DFT results

La,H-codoped monoclinic HfO₂ (P21/c) with La on 6.25% of cation sites and H on 3.12% of anion sites, stress-free, Hf₃₀La₂O₆₂H₂ SQS supercell, one configuration / hybrid DFT (HSE06) (remark: not checked against measurements) / theoretical band gap (counting any defect levels) 5.77 eV
monoclinic HfO₂(-111) hydroxylated to 2.3 bridged and 2.3 terminal OH groups/nm², O atom (in C4H11O3Si; bonded to C and Si, and to Hf of the surface; one of 2 alike) of the adsorbed product of the step O-Si(OEt)3* + H2O → O-Si(OH)(OEt)2* + EtOH (earlier: Si(OEt)4 binds at O-H and loses OEt as EtOH), areal coverage of 0.76 per square nanometer / HSE06 ΔSCF on r2SCAN+rVV10 geometries (remark: not checked against measurements; the product may have lower forms) / core-level O 1s binding-energy shift (relative to O bonded to C and Si in gaseous Si(OEt)4) -0.30 eV
OH-terminated α-Al₂O₃(0001) with terminal and bridging OH densities of 5.1 and 5.1 nm⁻², respectively, O atom (bonded to H and C; accepting an H bond from O, donating an H bond to O) of intact adsorbed acetic acid, areal coverage of 0.73 per square nanometer / r2SCAN on r2SCAN+rVV10 geometries (remark: a bond of the surface opens) / Bader charge of O (ground state) -1.24 e / Bader charge of O (with the core hole, counting its charge) -0.72 e / adsorbate's gain of Bader electrons with the core hole (which overstates the charge transfer) 0.19
reaction Co(tmeda)Cl2* → Co(tmeda)Cl* + Cl* on Si-terminated CoSi2(111) precovered with 8.1 H per nm², 1.49 nm² cell, tmeda: tetramethylethylenediamine / harmonic transition-state theory on rev-vdW-DF2 (remark: this method missed its lab check on clean surfaces' barriers; an adsorbed state may be short-lived; it may split as it lands; the layer has a lower arrangement that the search missed; the barrier may be far too high, as the path may not begin at the reactant's lowest pose; the barrier may be far too high, as the top wasn't joined to the reactant; no saddle, as the path falls straight to the products; may be too fast, as any rise to the separated fragments isn't counted) / log10 of the forward rate constant in s⁻¹ (200 °C) 8.8 / log10 of the forward rate constant in s⁻¹ (300 °C) 9.3 / log10 of the forward rate constant in s⁻¹ (400 °C) 9.7
zircon-type HfO₄Si, Agᵢ migration, path: the lowest for long-range travel along one line, charge 0 / DFT-PBEsol (remark: a rival form or path lies close; the supercell may bias an open shell's anisotropy; not checked against measurements) / slope of the migration barrier with tensile biaxial strain in the (001) plane 14 meV/% / slope of the migration barrier with tensile strain under uniaxial stress along [100] 7 meV/%
vacancy-compensated La-doped rocksalt Zn₀.₆₇Mg₀.₃₃O (La on 4.17% and vacancies on 2.08% of all cation sites), stress-free, Zn₂₉Mg₁₆La₂O₄₈ SQS supercell, one configuration / DFT (LDA) (remark: the same calculation in r2SCAN+rVV10 missed its lab check) / energy relative to the wurtzite phase 58.1 meV per formula unit
ZrSiO4 [I41/amd], vacancy of O next to interstitial H, charge +1 / DFT (r2SCAN) (remark: such values missed their lab check; the H fills the vacancy) / initial-state O 1s binding-energy shift from the perfect crystal (one atom 2.4 Å from the defect's centre) 0.61 eV / initial-state O 1s binding-energy shift from the perfect crystal (one atom 2.5 Å from the defect's centre) 0.55 eV / initial-state O 1s binding-energy shift from the perfect crystal (mean over 2 atoms 2.7 Å from the defect's centre) 0.40 eV / initial-state O 1s binding-energy shift from the perfect crystal (mean over 4 atoms 2.8 Å from the defect's centre) 0.40 eV / initial-state O 1s binding-energy shift from the perfect crystal (mean over 2 atoms 3.1 Å from the defect's centre) 0.32 eV / initial-state O 1s binding-energy shift from the perfect crystal (one atom 3.3 Å from the defect's centre) 0.23 eV
pristine Ir(111), band of the antisymmetric Ga-C stretch of CH3 bonded to Ga (one mode per cell) at the reacting site after the step GaMe3 → GaMe2* + Me*, slab model with a cell area of 1.0 nm² / rev-vdW-DF2 (remark: such values missed their lab check in r2SCAN+rVV10; the product may have lower forms) / harmonic wavenumber 513 cm-1
silicon (001)-2x1 passivated with hydrogen except at the sites involved, reaction Ga(CH3)2* + H* → GaCH3* + CH4(g) (elimination from an adsorbed fragment; the group's CH3 leaves with the other site's H) at neighbouring atoms of two dimers in one row (Ge-Ga(CH3)2 and Ge-H), computational cell spanning 2.36 nm^2 / HSE06-D3(BJ)//r2SCAN+rVV10 (remark: not checked against measurements) / reaction energy (to the separated products) 0.19 eV / reaction energy (to the adsorbed products, before desorption) 0.03 eV / desorption energy of the gaseous product 0.16 eV
the gas-phase insertion AlF3 + GeH2 → Al(GeH2F)F2 / transition-state theory with Eckart tunneling on r2SCAN-D4//ωB97X-D3(BJ) (remark: the same calculation in ωB97M-V missed its lab check on rates; overstated, as the saddle lies below the reactants; may be far slower at low pressure) / log10 of the rate constant in cm³ molecule⁻¹ s⁻¹ (100 °C, high-pressure limit) -9.5 / log10 of the rate constant in cm³ molecule⁻¹ s⁻¹ (200 °C, high-pressure limit) -9.4 / log10 of the rate constant in cm³ molecule⁻¹ s⁻¹ (300 °C, high-pressure limit) -9.4 / log10 of the rate constant in cm³ molecule⁻¹ s⁻¹ (400 °C, high-pressure limit) -9.4
rutile (O₂Ti), Al–vacancy complex (Al(Ti)–v(O)), charge +1, atom: O with 1 Al at 1.87 Å and 2 Ti at 1.93 to 1.98 Å, 1.9 Å from the defect / r2SCAN ΔSCF (remark: such values missed their lab check) / core-level O 1s binding-energy shift (relative to the perfect crystal) 0.04 eV / initial-state part of the O 1s shift (relative to the perfect crystal) -0.22 eV / final-state (screening) part of the O 1s shift (relative to the perfect crystal) 0.26 eV
perovskite (CaTiO₃)_8 containing 1 Ca-site Sr and 1 Ti-site Zr, stress-free P1 structure, one SQS configuration, axes of the pseudocubic cell with a ≤ b ≤ c / DFT-PBEsol (remark: the same calculation in PBEsol on the r2SCAN+rVV10 structure missed its lab check) / optical permittivity along a 5.91 / optical permittivity along b 5.87 / optical permittivity along c 5.84